First-principles data

α-quartz SiO2(0001) with 9.7 F per nm², after replacing 2.8 O per nm² by 2 F each, 1.44 nm² cell
functional: HSE06//r²SCAN+rVV10
E_HOMO of the slab's top half (vs. vacuum level): -10.58 eV
vacuum-referenced CBM projected on the upper half of the slab: -1.89 eV

initially clean monoclinic ZrO₂(1̄11) with 3.0 HCl per nm² adsorbed, 1.33 nm^2 surface supercell
functional: HSE06//r²SCAN+rVV10
remark: a rebuilt layer, which a real surface needn't reach
E_HOMO of the slab's top half (vs. vacuum level): -7.99 eV
vacuum-referenced CBM projected on the upper half of the slab: -2.74 eV

initially clean anatase TiO₂(001) after substitution of 7.0 O atoms per nm², each by 2 F, 1.28 nm^2 surface supercell
functional: HSE06//r²SCAN+rVV10
remark: the starting surface has a lower form
E_HOMO of the slab's top half (vs. vacuum level): -10.28 eV
vacuum-referenced CBM projected on the upper half of the slab: -6.35 eV

GaAs(110) surface carrying 0.7 adsorbed oxygen atoms per nm², with no adsorbates beforehand, 1.35 nm^2 surface supercell
functional: HSE06//r²SCAN+rVV10
remark: a rebuilt layer, which a real surface needn't reach; r2SCAN+rVV10 missed its lab check on level shifts
E_HOMO of the slab's top half (vs. vacuum level): -5.33 eV
vacuum-referenced CBM projected on the upper half of the slab: -4.07 eV

4H-SiC(000-1), with one H on each top C atom, after replacing 6.1 H per nm² by F, 0.98 nm² cell
functional: r²SCAN+rVV10
remark: a rebuilt layer, which a real surface needn't reach; on the hexagonally stacked one of this polytype's two terraces; this method missed its lab check on level shifts
E_HOMO of the slab's top half (vs. vacuum level): -5.82 eV
vacuum-referenced CBM projected on the upper half of the slab: -3.52 eV

mixed H/Cl-terminated Ge(110), made from the one-H-per-top-Ge-atom surface by replacing 2.2 H per nm² with Cl, 1.36 nm^2 surface supercell
functional: HSE06//r²SCAN+rVV10
remark: r2SCAN+rVV10 missed its lab check on level shifts
E_HOMO of the slab's top half (vs. vacuum level): -5.29 eV
vacuum-referenced CBM projected on the upper half of the slab: -3.86 eV

mixed H/I-terminated Si(110), made from the one-H-per-top-Si-atom surface by replacing 7.2 H per nm² with I, 1.25 nm^2 surface supercell
functional: HSE06//r²SCAN+rVV10
remark: a rebuilt layer, which a real surface needn't reach; r2SCAN+rVV10 missed its lab check on level shifts
E_HOMO of the slab's top half (vs. vacuum level): -5.39 eV
vacuum-referenced CBM projected on the upper half of the slab: -4.13 eV

diamond(100)-(2×1), with one H on each dimer atom, after replacing 7.9 H per nm² by F, 1.01 nm^2 surface supercell
functional: HSE06//r²SCAN+rVV10
remark: r2SCAN+rVV10 missed its lab check on level shifts
E_HOMO of the slab's top half (vs. vacuum level): -7.28 eV